First-principles data

zinc-blende AlSb, aluminum-site molybdenum (MoAl), q = +1, 2 unpaired spins; DFT-PBEsol; on-site force constant of Mo (softest direction): 12.0 eV/Å²; on-site force constant of Mo (intermediate direction): 12.3 eV/Å²; on-site force constant of Mo (stiffest direction): 12.4 eV/Å²